DFT results

r²SCAN gives a substitutional C impurity (Ge or Si site) at the Ge-on-Si(001) interface (at a coverage of 1.69 × 10¹⁴ atoms cm⁻²) an E_seg (from bulk Si) of -0.03 eV, an E_seg (from bulk Ge) of -0.41 eV, a solute energy difference (germanium interior minus silicon interior) of 0.38 eV and a change in the band-edge discontinuities (Ge side minus Si side) of -0.02 eV.
r²SCAN predicts that interstitial F at the NiGe(010)/Ge(001) interface (at a coverage of 0.78 × 10¹⁴ atoms cm⁻²) (remark: another sort of site lies lower; an idealized interface; this method failed its lab check) has an E_seg (from bulk Ge) of -0.70 eV and a segregation energy E_seg from the NiGe interior of -2.22 eV.
HSE06 gives Al in place of Si at the interface of TiN(111) on Si(111) (1.95×10¹⁴ per cm²) (remark: the reference site may not be converged; a lone dopant may differ; an idealized interface; the same calculation in r2SCAN failed its lab check) an E_seg (from bulk Si) of -1.36 eV.
r²SCAN predicts that Ni_i at the SiO2/Si(001) interface (rough interface model) (at a coverage of 1.69 × 10¹⁴ atoms cm⁻²) (remark: an idealized interface; this method failed its lab check) has an E_seg (from bulk Si) of -0.15 eV and an electron potential energy step due to the dopant, SiO2 side minus Si side of 0.01 eV.
HSE06 gives (110)-oriented WSi2 contact on (001)-oriented silicon, with antimony substituted for silicon at the interface (at a coverage of 1.12 × 10¹⁴ atoms cm⁻²) (remark: a nearly equal site gives another shift; the reference site may not be converged; an idealized interface; the same calculation in r2SCAN failed its lab check) an E_seg (from bulk Si) of -0.97 eV, a segregation energy E_seg from the WSi2 interior of -2.41 eV and a ΔE for impurity transfer (bulk Si → bulk WSi2) of 1.44 eV.
r²SCAN gives interfacial boron impurity on silicon lattice sites, NiSi2(001) on Si(001) (at a coverage of 1.69 × 10¹⁴ atoms cm⁻²) (remark: a nearly equal site gives another shift; the reference site may not be converged; an idealized interface; this method failed its lab check) an E_seg (from bulk Si) of -0.62 eV, a segregation energy E_seg from the NiSi2 interior of -1.03 eV and a ΔE for impurity transfer (bulk Si → bulk NiSi2) of 0.41 eV.
HSE06 gives B substituting for Ge at the interface between GaAs and the Ge(110) substrate (at a coverage of 1.46 × 10¹⁴ atoms cm⁻²) an E_seg (from bulk Ge) of 0.04 eV.
HSE06 gives NiSi0.5Ge0.5(10-1)/Si0.5Ge0.5(111) interface with Sn substituted for Ge or Si (at a coverage of 1.88 × 10¹⁴ atoms cm⁻²) (remark: an idealized interface; the same calculation in r2SCAN failed its lab check) a segregation energy E_seg from the Si0.5Ge0.5 interior of -0.51 eV, a segregation energy E_seg from the NiSi0.5Ge0.5 interior of -0.47 eV, a site-energy difference ΔE (NiSi0.5Ge0.5 interior − Si0.5Ge0.5 interior) of -0.04 eV and an n-type SBH modulation by the interfacial dopant, relative to the undoped contact of -0.04 eV.
HSE06 predicts that (110)-oriented MoSi2 contact on (001)-oriented silicon, with arsenic substituted for silicon at the interface (at a coverage of 1.12 × 10¹⁴ atoms cm⁻²) (remark: the reference site may not be converged; an idealized interface; the same calculation in r2SCAN failed its lab check) has an E_seg (from bulk Si) of -1.01 eV, a segregation energy E_seg from the MoSi2 interior of -1.48 eV and a ΔE for impurity transfer (bulk Si → bulk MoSi2) of 0.47 eV.
HSE06 gives Cl as an interstitial at the interface of MoSi2(110) on Si(001) (1.12×10¹⁴ per cm²) (remark: another sort of site lies lower; an idealized interface; the same calculation in r2SCAN failed its lab check) an E_seg (from bulk Si) of -2.44 eV, a segregation energy E_seg from the MoSi2 interior of -7.95 eV, a ΔE for impurity transfer (bulk Si → bulk MoSi2) of 5.51 eV and an n-type SBH modulation by the interfacial dopant, relative to the undoped contact of 0.08 eV.
HSE06 gives Al in place of Ge or Si at the interface of Si on Si0.75Ge0.25(001) (1.66×10¹⁴ per cm²) (remark: the alloy is an ordered stand-in) a segregation energy E_seg from the Si0.75Ge0.25 interior of 0.00 eV, an E_seg (from bulk Si) of -0.18 eV and an energy of transfer from bulk Si0.75Ge0.25 to bulk silicon of 0.17 eV.
HSE06 predicts that Al- or Ga-site B at the AlAs-on-GaAs(001) interface (at a coverage of 1.56 × 10¹⁴ atoms cm⁻²) has a segregation energy E_seg from the GaAs interior of 0.00 eV, a segregation energy E_seg from the AlAs interior of -0.15 eV, a site-energy difference ΔE (AlAs interior − GaAs interior) of 0.15 eV and a change in the band offsets of AlAs relative to GaAs of 0.00 eV.
HSE06 predicts that O_i at the C49-TiSi2(010)/Si(001) interface (at a coverage of 1.69 × 10¹⁴ atoms cm⁻²) (remark: another sort of site lies lower; the contact is strongly strained; an idealized interface; the same calculation in r2SCAN failed its lab check) has an E_seg (from bulk Si) of -0.84 eV, an impurity segregation energy at the interface with respect to the C49-TiSi2 bulk of -3.28 eV and a dopant partition energy in C49-TiSi2 relative to the interior of silicon of 2.45 eV.
r²SCAN predicts that substitutional Zr on the Ti site at the C49-TiSi2(010)/Si(001) interface (at a coverage of 0.84 × 10¹⁴ atoms cm⁻²) (remark: the contact is strongly strained; an idealized interface; this method failed its lab check) has an impurity segregation energy at the interface with respect to the C49-TiSi2 bulk of -0.51 eV.
HSE06 gives (110)-oriented PtSi contact on (111)-oriented silicon, with bismuth substituted for silicon at the interface (at a coverage of 1.3 × 10¹⁴ atoms cm⁻²) (remark: an idealized interface; the same calculation in r2SCAN failed its lab check) an E_seg (from bulk Si) of -1.50 eV, a segregation energy E_seg from the PtSi interior of -2.07 eV, a ΔE for impurity transfer (bulk Si → bulk PtSi) of 0.56 eV and an n-type SBH modulation by the interfacial dopant, relative to the undoped contact of -0.05 eV.
r²SCAN predicts that Si substituting for Ge at the interface between GaAs and the Ge(110) substrate (at a coverage of 1.46 × 10¹⁴ atoms cm⁻²) has an E_seg (from bulk Ge) of -0.04 eV and a band line-up shift (GaAs minus Ge) of -0.02 eV.